Calculated properties

Compound & Symmetry & Functional & Result \\
\hline
AgCuFe$_{2}$O$_{4}$ & P$\bar{6}$m2, no. 187 & r2SCAN+U & mean phonon frequency ⟨ω⟩ for Ag atoms 119 cm⁻¹; mean phonon frequency ⟨ω⟩ for Cu atoms 158 cm⁻¹; mean phonon frequency ⟨ω⟩ for Fe atoms 238 cm⁻¹; mean phonon frequency ⟨ω⟩ for O atoms 445 cm⁻¹ \\
BiCu2InSe4 & I-42m & r2SCAN+rVV10 & mean phonon frequency ⟨ω⟩ for Bi atoms 77 cm⁻¹; mean phonon frequency ⟨ω⟩ for Cu atoms 108 cm⁻¹; mean phonon frequency ⟨ω⟩ for In atoms 119 cm⁻¹; mean phonon frequency ⟨ω⟩ for Se atoms 140 cm⁻¹ \\
Cd3BeS4 & P-43m & r2SCAN & mean phonon frequency ⟨ω⟩ for Cd atoms 101 cm⁻¹; mean phonon frequency ⟨ω⟩ for Be atoms 426 cm⁻¹; mean phonon frequency ⟨ω⟩ for S atoms 257 cm⁻¹ \\
Ca$_{3}$Mo$_{2}$O$_{7}$ & Cc, no. 9 & r2SCAN+U & mean phonon frequency ⟨ω⟩ for Ca atoms 216 cm⁻¹; mean phonon frequency ⟨ω⟩ for Mo atoms 247 cm⁻¹; mean phonon frequency ⟨ω⟩ for O atoms 407 cm⁻¹ \\